Calculated properties

According to DD-PBE0 on HSE06 geometries, calcium replacing aluminum adjacent to scandium replacing aluminum (CaAl–ScAl) in wurtzite aluminium nitride [No. 186] (charge 0, spin 1/2, about C1 symmetry, nucleus: Ca with 4 N at 2.18 to 2.23 Å, part of the defect, 2.23 Å from the atom with the most spin) (remark: the isotropic part lacks core polarization) has a ⁴³Ca Fermi-contact hyperfine constant of -13.5 MHz and an anisotropic ⁴³Ca hyperfine constant b (A∥ = a + 2b) of -8.14 MHz.